| formula | space group | case | method | remark | result |
|---|---|---|---|---|---|
| tetragonal ZrSiO<sub>4</sub> | I4<sub>1</sub>/amd | complex formed by an oxygen-site vacancy and an aluminum substitutional on silicon (V<sub>O</sub>–Al<sub>Si</sub>), charge +2, spin 1/2, about C1 symmetry, nucleus: O with 2 Zr at 2.18 to 2.24 Å and 1 O at 2.45 Å, with the most spin | PBEsol on HSE06 geometries | - | isotropic ¹⁷O hyperfine coupling a -25.4 MHz; axial ¹⁷O hyperfine coupling b (A∥ = a + 2b) -117 MHz; quadrupole coupling eQVzz/h of ¹⁷O -13.8 MHz; net spin on the atom (in its Voronoi cell) 0.826 electrons |
| baddeleyite (ZrO<sub>2</sub>) | - | complex formed by a scandium substitutional on zirconium and a scandium substitutional on zirconium (Sc<sub>Zr</sub>–Sc<sub>Zr</sub>), charge -1, spin 1/2, about C1 symmetry, nucleus: O with 2 Zr at 2.04 to 2.13 Å and 1 Sc at 2.06 Å, 2.84 Å from the atom with the most spin | r²SCAN on HSE06 geometries | this charge is never the stable one; in a test radical the isotropic part was over 25% off the all-electron value | isotropic ¹⁷O hyperfine coupling a -9.31 MHz; axial ¹⁷O hyperfine coupling b (A∥ = a + 2b) -8.32 MHz |
| MgO | Fm-3m | B on Mg's site next to Li on Mg's site, charge +1, spin 1/2, about Cs symmetry, nucleus: O with 6 Mg at 2.09 to 2.13 Å, 2.94 Å from the atom with the most spin, mean of 2 alike | PBEsol on HSE06 geometries | HSE06, which gave the structure, may spread the hole too far | isotropic ¹⁷O hyperfine coupling a -1.36 MHz; axial ¹⁷O hyperfine coupling b (A∥ = a + 2b) -6.53 MHz; quadrupole coupling eQVzz/h of ¹⁷O -0.70 MHz; net spin on the atom (in its Voronoi cell) 0.040 electrons |
| cubic Y<sub>2</sub>O<sub>3</sub> | - | complex formed by a fluorine substitutional on oxygen and a fluorine substitutional on oxygen (F<sub>O</sub>–F<sub>O</sub>), charge -1, spin 1/2, about C1 symmetry, nucleus: O with 4 Y at 2.22 to 2.29 Å, 4.06 Å from the atom with the most spin | PBEsol on HSE06 geometries | - | isotropic ¹⁷O hyperfine coupling a -9.60 MHz; axial ¹⁷O hyperfine coupling b (A∥ = a + 2b) -2.70 MHz; quadrupole coupling eQVzz/h of ¹⁷O -0.82 MHz; net spin on the atom (in its Voronoi cell) 0.054 electrons |
| monoclinic HfO<sub>2</sub> | P2<sub>1</sub>/c | complex formed by a tungsten substitutional on hafnium and a strontium substitutional on hafnium (W<sub>Hf</sub>–Sr<sub>Hf</sub>), charge +1, spin 1/2, about C1 symmetry, nucleus: O with 2 Hf at 2.03 to 2.08 Å, 1 O at 2.07 Å and 1 Sr at 2.37 Å, with the most spin | DD-PBE0 on HSE06 geometries | this charge is never the stable one | isotropic ¹⁷O hyperfine coupling a -53.7 MHz; axial ¹⁷O hyperfine coupling b (A∥ = a + 2b) -85.9 MHz; quadrupole coupling eQVzz/h of ¹⁷O -8.28 MHz; net spin on the atom (in its Voronoi cell) 0.524 electrons |
| β-Ga<sub>2</sub>O<sub>3</sub> | C2/m | complex formed by a silicon substitutional on gallium and an iron substitutional on gallium (Si<sub>Ga</sub>–Fe<sub>Ga</sub>), charge +1, spin 5/2, on the Ga site with 4 O at a mean 1.84 Å and the Ga site with 6 O at a mean 2.00 Å, about Cs symmetry, nucleus: O with 2 Ga at 1.83 to 1.94 Å and 1 Fe at 1.95 Å, 1.95 Å from the atom with the most spin, mean of 2 alike | HSE06 | - | isotropic ¹⁷O hyperfine coupling a -13.3 MHz; axial ¹⁷O hyperfine coupling b (A∥ = a + 2b) -2.60 MHz; quadrupole coupling eQVzz/h of ¹⁷O 4.41 MHz; field-gradient asymmetry η 0.68; net spin on the atom (in its Voronoi cell) 0.140 electrons; net s spin on the atom (in its PAW sphere) 0.008 electrons |
| HfZrO4 | Pc | Mg on Hf's site next to a vacancy of O, polar orthorhombic phase, Hf and Zr in alternate (001) planes, charge +1, spin 1/2, on the O site with 2 Hf and 1 Zr at a mean 2.11 Å, about C1 symmetry, nucleus: O with 1 Hf at 2.09 Å and 2 Zr at 2.09 to 2.15 Å, 2.62 Å from the atom with the most spin | PBEsol on HSE06 geometries | this charge is never the stable one | isotropic ¹⁷O hyperfine coupling a -4.01 MHz; axial ¹⁷O hyperfine coupling b (A∥ = a + 2b) -8.10 MHz; quadrupole coupling eQVzz/h of ¹⁷O 1.06 MHz; net spin on the atom (in its Voronoi cell) 0.050 electrons |
| monoclinic InGaZnO<sub>4</sub> | P2/m | gold substitutional on gallium (Au<sub>Ga</sub>), Ga and Zn ordered in rows, charge -1, spin 1/2, about Cs symmetry, nucleus: O with 1 Au at 2.07 Å and 3 In at 2.17 to 2.21 Å, 2.07 Å from the atom with the most spin | PBEsol on HSE06 geometries | - | isotropic ¹⁷O hyperfine coupling a -29.6 MHz; axial ¹⁷O hyperfine coupling b (A∥ = a + 2b) -12.0 MHz; quadrupole coupling eQVzz/h of ¹⁷O -3.41 MHz; net spin on the atom (in its Voronoi cell) 0.079 electrons |
| alpha-Al<sub>2</sub>O<sub>3</sub> | R-3c | complex formed by a silicon substitutional on aluminum and a calcium substitutional on aluminum (Si<sub>Al</sub>–Ca<sub>Al</sub>), charge -1, spin 1/2, about C1 symmetry, nucleus: O with 1 Si at 1.72 Å and 3 Al at 1.90 to 2.06 Å, 1.72 Å from the atom with the most spin | r²SCAN on HSE06 geometries | this charge is never the stable one; in a test radical the isotropic part was over 25% off the all-electron value | isotropic ¹⁷O hyperfine coupling a -75.5 MHz; axial ¹⁷O hyperfine coupling b (A∥ = a + 2b) -6.16 MHz |
| HfSiO4 | I41/amd | F on O's site next to Y on Hf's site, charge +1, spin 1/2, about Cs symmetry, nucleus: O with 1 Si at 1.61 Å, 1 Y at 2.20 Å and 1 Hf at 2.23 Å, 2.98 Å from the atom with the most spin, mean of 2 alike | r²SCAN on HSE06 geometries | in a test radical the isotropic part was over 25% off the all-electron value | isotropic ¹⁷O hyperfine coupling a -4.80 MHz; axial ¹⁷O hyperfine coupling b (A∥ = a + 2b) -6.16 MHz |
| low quartz (SiO<sub>2</sub>) | - | complex formed by a silicon-site vacancy and a sulfur substitutional on oxygen (V<sub>Si</sub>–S<sub>O</sub>), charge -1, spin 1/2, about C1 symmetry, nucleus: O with 1 S at 1.63 Å and 1 Si at 1.65 Å, 1.63 Å from the atom with the most spin | r²SCAN on HSE06 geometries | this charge is never the stable one; in a test radical the isotropic part was over 25% off the all-electron value | isotropic ¹⁷O hyperfine coupling a -10.2 MHz; axial ¹⁷O hyperfine coupling b (A∥ = a + 2b) -13.9 MHz |
| rutile (TiO<sub>2</sub>) | - | technetium substitutional on titanium (Tc<sub>Ti</sub>), charge -2, spin 3/2, about Cs symmetry, nucleus: O with 2 Ti at 1.86 to 1.94 Å and 1 Tc at 2.05 Å, 2.05 Å from the atom with the most spin, mean of 2 alike | HSE06 | this charge is never the stable one | isotropic ¹⁷O hyperfine coupling a -0.44 MHz; axial ¹⁷O hyperfine coupling b (A∥ = a + 2b) -1.65 MHz; quadrupole coupling eQVzz/h of ¹⁷O -2.68 MHz; field-gradient asymmetry η 0.68; net spin on the atom (in its Voronoi cell) 0.037 electrons; net p spin on the atom (in its PAW sphere) 0.018 electrons |
| c-In<sub>2</sub>O<sub>3</sub> | - | complex formed by a native oxygen interstitial and a zirconium substitutional on indium (O<sub>i</sub>–Zr<sub>In</sub>), charge 0, spin 1/2, on the In site with 6 O at a mean 2.19 Å, about C1 symmetry, nucleus: O with 3 In at 2.11 to 2.23 Å and 1 Zr at 2.18 Å, 2.49 Å from the atom with the most spin | DD-PBE0 on HSE06 geometries | this charge is never the stable one | isotropic ¹⁷O hyperfine coupling a -6.92 MHz; axial ¹⁷O hyperfine coupling b (A∥ = a + 2b) -4.43 MHz; net spin on the atom (in its Voronoi cell) 0.023 electrons |
| cassiterite (SnO<sub>2</sub>) | - | iridium substitutional on tin (Ir<sub>Sn</sub>), charge +1, spin 1, about D2h symmetry, nucleus: O with 1 Ir at 1.94 Å and 2 Sn at 2.15 Å, 1.94 Å from the atom with the most spin, mean of 2 alike | PBEsol on HSE06 geometries | - | isotropic ¹⁷O hyperfine coupling a -2.09 MHz; axial ¹⁷O hyperfine coupling b (A∥ = a + 2b) -8.83 MHz; quadrupole coupling eQVzz/h of ¹⁷O 5.65 MHz; net spin on the atom (in its Voronoi cell) 0.168 electrons |
| antiferrodistortive SrTiO<sub>3</sub> | - | vanadium substitutional on titanium, charge 0, spin 1/2, about C1 symmetry, nucleus: O with 1 V at 1.94 Å, 1 Ti at 1.95 Å and 2 Sr at 2.64 to 2.67 Å, 1.94 Å from the atom with the most spin | PBEsol on HSE06 geometries | some of the distortion may be the host's own | isotropic ¹⁷O hyperfine coupling a 3.46 MHz; axial ¹⁷O hyperfine coupling b (A∥ = a + 2b) -3.24 MHz; quadrupole coupling eQVzz/h of ¹⁷O -1.74 MHz; net spin on the atom (in its Voronoi cell) 0.018 electrons |
| wurtzite ZnO | P6<sub>3</sub>mc | complex formed by a gallium substitutional on zinc and a copper substitutional on zinc (Ga<sub>Zn</sub>–Cu<sub>Zn</sub>), charge +1, spin 1/2, about C1 symmetry, nucleus: O with 1 Cu at 1.91 Å and 3 Zn at 1.98 to 1.99 Å, 1.91 Å from the atom with the most spin | r²SCAN on HSE06 geometries | in a test radical the isotropic part was over 25% off the all-electron value | isotropic ¹⁷O hyperfine coupling a -45.2 MHz; axial ¹⁷O hyperfine coupling b (A∥ = a + 2b) -21.1 MHz |